Computed values

ZnInGaO4 (space group R3m), Ti on Zn's site, ordered model, charge +2, no free-carrier scattering, 1e20 defects/cm³, 300 K, relaxation-time approximation; r2SCAN + T-matrix and Boltzmann transport (remark: this method missed its lab check on dopants that give free carriers; the defect's scattering is probably a little low; the real, disordered material conducts heat much less well); MFP at the 50% point of the phonon thermal conductivity accumulation function: 200 nm